Calculated properties

gaseous ZnH(SiH3), name: hydrido(silyl)zinc
functional: ωB97X-D3(BJ)
zero-point vibrational energy (ZPVE): 0.832 eV
lowest harmonic vibrational frequency: 342 1/cm
max. harmonic vib. freq.: 2220 1/cm

gaseous MnBr(CO)2, name: bromodicarbonylmanganese
functional: ωB97X-D3(BJ)
zero-point vibrational energy (ZPVE): 0.410 eV
lowest harmonic vibrational frequency: 45 1/cm
max. harmonic vib. freq.: 2198 1/cm

gaseous W(NMe2), name: (dimethylamido)tungsten
functional: ωB97X-D3(BJ)
zero-point vibrational energy (ZPVE): 2.238 eV

gaseous Fe(dmbd), name: (2,3-dimethylbutadiene)iron
functional: ωB97X-D3(BJ)
zero-point vibrational energy (ZPVE): 3.853 eV

gaseous Zr(SiCl3)Cl3⁻, doublet, anion of: trichloro(trichlorosilyl)zirconium
functional: ωB97X-D3(BJ)
zero-point vibrational energy (ZPVE): 0.238 eV
lowest harmonic vibrational frequency: 17 1/cm
max. harmonic vib. freq.: 527 1/cm

gaseous NbF3⁻, doublet, anion of: niobium trifluoride
functional: ωB97X-D3(BJ)
remark: a ground state's spin is unsure
zero-point vibrational energy (ZPVE): 0.128 eV

gaseous iPrCp⁻, singlet, anion of: isopropylcyclopentadienyl radical
functional: ωB97X-D3(BJ)
zero-point vibrational energy (ZPVE): 4.474 eV

gaseous Zn(OH)(acac), name: (acetylacetonato)(hydroxo)zinc
functional: ωB97X-D3(BJ)
zero-point vibrational energy (ZPVE): 3.444 eV

gaseous SnMe3I⁻, doublet, anion of: iodotrimethyltin
functional: ωB97X-D3(BJ)
zero-point vibrational energy (ZPVE): 2.901 eV

gaseous RhH(OAc)2⁻, doublet, anion of: bis(acetato)hydridorhodium
functional: ωB97X-D3(BJ)
zero-point vibrational energy (ZPVE): 2.984 eV

gaseous SiCl(OSiH3)⁻, doublet, anion of: chloro(siloxo)silicon
functional: ωB97X-D3(BJ)
zero-point vibrational energy (ZPVE): 0.837 eV
max. harmonic vib. freq.: 2218 1/cm

gaseous AlH(OMe)2⁺, doublet, cation of: hydridodimethoxoaluminium
functional: ωB97X-D3(BJ)
zero-point vibrational energy (ZPVE): 2.397 eV

gaseous Sn(nBu)Cl3, name: butyltrichlorotin
functional: ωB97X-D3(BJ)
zero-point vibrational energy (ZPVE): 3.460 eV

gaseous WF4Cl2⁻, doublet, anion of: dichlorotetrafluorotungsten
functional: ωB97X-D3(BJ)
zero-point vibrational energy (ZPVE): 0.305 eV
lowest harmonic vibrational frequency: 103 1/cm
max. harmonic vib. freq.: 687 1/cm

gaseous PdCl2, name: palladium dichloride
functional: ωB97X-D3(BJ)
zero-point vibrational energy (ZPVE): 0.053 eV

gaseous AsS2, name: arsenic disulfide
functional: ωB97X-D3(BJ)
zero-point vibrational energy (ZPVE): 0.077 eV

gaseous ZnEt(SH)⁻, doublet, anion of: ethyl(sulfanyl)zinc
functional: ωB97X-D3(BJ)
zero-point vibrational energy (ZPVE): 1.966 eV

gaseous Ge2H4, name: digermene
functional: ωB97X-D3(BJ)
zero-point vibrational energy (ZPVE): 0.810 eV
lowest harmonic vibrational frequency: 278 1/cm
max. harmonic vib. freq.: 2202 1/cm

gaseous Mo(NtBu)2(OH)2⁺, doublet, cation of: bis(tert-butylimido)dihydroxomolybdenum
functional: ωB97X-D3(BJ)
zero-point vibrational energy (ZPVE): 7.602 eV

gaseous WF4(NH2)⁻, triplet, anion of: amidotetrafluorotungsten
functional: ωB97X-D3(BJ)
zero-point vibrational energy (ZPVE): 0.901 eV
lowest harmonic vibrational frequency: 126 1/cm
max. harmonic vib. freq.: 3662 1/cm

gaseous SbOCl, name: chlorooxoantimony
functional: ωB97X-D3(BJ)
zero-point vibrational energy (ZPVE): 0.094 eV

gaseous As(tBu)⁻, doublet, anion of: (tert-butyl)arsenic
functional: ωB97X-D3(BJ)
zero-point vibrational energy (ZPVE): 3.261 eV

gaseous GeF2Cl2⁺, doublet, cation of: dichlorodifluorogermane
functional: ωB97X-D3(BJ)
zero-point vibrational energy (ZPVE): 0.207 eV
lowest harmonic vibrational frequency: 124 1/cm
max. harmonic vib. freq.: 857 1/cm

gaseous Mo(SiMe3)F5⁺, doublet, rearranged, cation of: pentafluoro(trimethylsilyl)molybdenum
functional: ωB97X-D3(BJ)
zero-point vibrational energy (ZPVE): 3.390 eV

gaseous GaMe(OH)⁺, singlet, cation of: hydroxo(methyl)gallium
functional: ωB97X-D3(BJ)
zero-point vibrational energy (ZPVE): 1.343 eV
lowest harmonic vibrational frequency: 90 1/cm
max. harmonic vib. freq.: 3867 1/cm

gaseous Bi(OH)⁺, doublet, cation of: hydroxobismuth
functional: ωB97X-D3(BJ)
zero-point vibrational energy (ZPVE): 0.325 eV

gaseous SiI(NMe2)3⁻, doublet, anion of: tris(dimethylamino)iodosilane
functional: ωB97X-D3(BJ)
remark: the ion is at best metastable
zero-point vibrational energy (ZPVE): 6.770 eV

gaseous WCl5(NHMe2)⁺, singlet, cation of: pentachloro(dimethylamine)tungsten
functional: ωB97X-D3(BJ)
zero-point vibrational energy (ZPVE): 2.870 eV

gaseous RuH2(PF3)4⁺, doublet, cation of: dihydridotetrakis(trifluorophosphine)ruthenium
functional: ωB97X-D3(BJ)
zero-point vibrational energy (ZPVE): 1.656 eV

gaseous Pd(allyl)H⁻, doublet, anion of: (allyl)hydridopalladium
functional: ωB97X-D3(BJ)
zero-point vibrational energy (ZPVE): 2.013 eV

gaseous C4H2, name: butadiyne
functional: ωB97X-D3(BJ)
zero-point vibrational energy (ZPVE): 1.040 eV
lowest harmonic vibrational frequency: 235 1/cm
max. harmonic vib. freq.: 3480 1/cm

gaseous HfF4(NMe3), name: tetrafluoro(trimethylamine)hafnium
functional: ωB97X-D3(BJ)
zero-point vibrational energy (ZPVE): 3.601 eV